Computed values

| Compound | Symmetry | Method | Hf 5d orbital occupancy per atom | Occupied Hf 5d band center relative to the Fermi level [eV] |
|---|---|---|---|---|
| Mg-Hf compound Mg5Hf3 | P4/mmm | r²SCAN | 3.2 | -1.52 |